Within r²SCAN+rVV10, GaB2N2P (I-4m2) (lattice parameters set to AlB2N2P values) is found to have an electron effective mass m* of 0.39 m₀. Within DFT-LDA, LiGa2Sn (Fm-3m) (on the lattice of LiAg2Sn) (remark: doubtful) is found to have a density of states N(E) averaged over approximately E_F ± 0.2 eV of 0.496 states/eV per atom and an average electron speed at the Fermi level of 9.378 10⁵ m/s. Within PBEsol+SOC, Al2Lu (Fd-3m) (lattice parameters set to LaAl2 values) is found to have a density of states N(E) averaged over approximately E_F ± 0.2 eV of 0.613 states/eV per atom. ordered In0.5Al0.5N (P3m1) (+0.8% biaxial strain parallel to (0001)) was studied in DFT (PBEsol), where its ε_⊥ (normal to the (0001) plane) equals -0.466 %. Within DFT (PBE), D022 Al3Ta is found to have a density of states N(E) averaged over approximately E_F ± 0.2 eV of 0.165 states/eV per atom and an average electron speed at the Fermi level of 3.448 10⁵ m/s. WSi2C3 (P3m1) was studied in r²SCAN+SOC, where its volume per atom equals 11.2 Å^3/atom. InNaO2 (R-3m) (-1.5% [0001] uniaxial strain) was studied in DFT (PBEsol), where its ⟨ε_⊥⟩ equals 0.236 %. SnCu2In (P-6m2) was studied in DFT (PBEsol), where its ⟨ρλ⟩ (orientational average) equals 9.387 10⁻¹⁶ Ω m², its resistivity–mean free path product in the basal plane equals 8.650 10⁻¹⁶ Ω m², its ρλ along the c-axis equals 11.32 10⁻¹⁶ Ω m², its ν_VRH equals 0.338, its polycrystalline longitudinal elastic wave velocity v_l equals 4.073 km s⁻¹ and its transverse sound velocity v_t of the polycrystalline aggregate equals 2.015 km s⁻¹.